DFT results

Q: What does r²SCAN give for Zn3In (space group P-3) (no spin)?
A: The ρ_calc is 7.09 g/cm³, the energy of cohesion is 1.67 eV atom⁻¹ and the Fermi-level density of states is 0.321 per eV per atom.

Task: estimate the r²SCAN result for ScSnO₂ (space group R-3m).
Answer: ρ_calc 5.46 g/cm³, energy relative to the most stable decomposition products 124 meV/atom, energy of cohesion 5.88 eV atom⁻¹ and Fermi-level density of states 0.10 per eV per atom

Q: What does r2SCAN+rVV10 give for the (110) surface of K2Sn2Se3 (space group Pmmn) (remark: perhaps lowered by a distortion)?
A: The surface formation energy is 0.16 J/m².

Task: estimate the r²SCAN result for AlTa3N6 (space group Ibca).
Answer: volume per atom 11.2 Å³/atom

Task: estimate the r²SCAN result for La₂HfO₅ (space group C2/c).
Answer: incompressibility 142 GPa

Q: What does r²SCAN give for Rb₄Ba₆Ni₅Ir₅O₃₀ (space group P-3m1)?
A: The G is 49 GPa and the E-modulus is 127 GPa.

Q: What does r²SCAN give for Ba₆Lu₄O₁₀(O₂)₃ (space group P-1)?
A: The ΔHf is -2.82 eV atom⁻¹.

Q: What does r²SCAN give for a (1 1 2) slab of MnCo₂As (space group I-4m2)?
A: The surface formation energy is 1.05 J/m².

Q: What does r²SCAN give for Co₂SnGe (space group P2₁/c)?
A: The G is 65 GPa and the E-modulus is 169 GPa.

Q: What does r2SCAN+rVV10 give for MnZrSe3 (space group P-1)?
A: The ρ_calc is 5.36 g/cm³, the energy relative to the most stable decomposition products is 61 meV/atom and the energy of cohesion is 4.76 eV atom⁻¹.

Task: estimate the r²SCAN result for BaFe2O4 (space group P63).
Answer: ρ_calc 4.66 g/cm³, energy relative to the most stable decomposition products 13 meV/atom and energy of cohesion 5.41 eV atom⁻¹
Measurements on BaFe2O4 (hexagonal, P63/mmc) find a density of 4.78 g/cm³ (298 K, X-ray).

Task: estimate the r2SCAN+U result for Zn₇FeGaO₁₀ (space group R3m).
Answer: ΔHf -1.74 eV atom⁻¹

Q: What does r²SCAN give for Mg2ZrAu (space group P-3)?
A: The total magnetic moment per atom is 0.00 μ_B/atom.

Task: estimate the r²SCAN result for Y₃V₄Ni₂ (space group Fddd).
Answer: total magnetic moment per atom 0.00 μ_B/atom

Task: estimate the r²SCAN result for SrMnN₂ (space group P2₁/c).
Answer: total magnetic moment per atom 0.00 μ_B/atom

Q: What does r2SCAN+rVV10 give for Ag₂TiNbS₄ (space group P2₁/m)?
A: The computed bandgap is 0.00 eV.